Q: What does r2SCAN+U+rVV10 give for Tl3CoCl5 in I4/mcm?
A: The calculated density is 5.75 g/cc and the decomposition energy ΔE$_{d}$ (compound minus competing phases) is 3 meV per atom.

Task: estimate the r2SCAN meta-GGA result for BC$_{2}$N in P3m1, no. 156.
Answer: calculated density 3.48 g/cc, decomposition energy ΔE$_{d}$ (compound minus competing phases) 297 meV per atom and cohesion energy 6.95 eV/atom

Q: What does r2SCAN+rVV10 give for KOH·2H2O in Imma?
A: The calculated density is 1.96 g/cc, the decomposition energy ΔE$_{d}$ (compound minus competing phases) is -4 meV per atom and the cohesion energy is 3.61 eV/atom.

Task: estimate the HSE06 hybrid DFT result for SrN$_{2}$ in I4/mmm, no. 139 (no spin).
Answer: calculated density 4.22 g/cc

Task: estimate the r2SCAN meta-GGA result for AgMnTeI in Cc, no. 9.
Answer: calculated density 5.15 g/cc, decomposition energy ΔE$_{d}$ (compound minus competing phases) 75 meV per atom and cohesion energy 2.83 eV/atom

Task: estimate the r2SCAN meta-GGA result for Ba$_{3}$CuBeO$_{5}$ in P2$_{1}$/m, no. 11.
Answer: calculated density 5.21 g/cc, decomposition energy ΔE$_{d}$ (compound minus competing phases) 62 meV per atom and cohesion energy 5.21 eV/atom

Q: What does r2SCAN+rVV10 give for hexagonal GeSe?
A: The calculated density is 5.31 g/cc, the decomposition energy ΔE$_{d}$ (compound minus competing phases) is -17 meV per atom and the cohesion energy is 3.62 eV/atom.
When GeSe (Pnma) is measured, the cohesive energy is 642 kJ/mol (heats of formation). When GeSe (orthorhombic, Pnma) is measured, the density is 5.52 g/cm³.

Q: What does r2SCAN meta-GGA give for Zr$_{2}$VGe$_{3}$Sb$_{3}$ in P4/nmm, no. 129?
A: The calculated density is 7.56 g/cc, the decomposition energy ΔE$_{d}$ (compound minus competing phases) is 41 meV per atom, the cohesion energy is 4.40 eV/atom and the D(E$_{F}$) is 0.29 per eV per atom.